First-principles data

Within r²SCAN, orthorhombic barium orthosilicate is found to have a shear modulus of 38 GPa and an E-modulus of 98 GPa.

BaHgS2 (Pmc2_1) was studied in r²SCAN, where its shear modulus equals 18 GPa and its E-modulus equals 48 GPa.